| compound | symmetry | system | method | remark | result |
|---|---|---|---|---|---|
| Al1 Fe1 | Pm-3m, No. 221 | (110) surface plane, d_slab = 4.1 Å | GGA-PBEsol | doubtful: it includes the strain energy of another functional's geometry | E_surf 2.13 J/m2 |
| B2 Hf1 Ta1 | P4/mmm, No. 123 | - | r²SCAN | - | cell length a 3.318 Å; lattice parameter c 4.690 Å |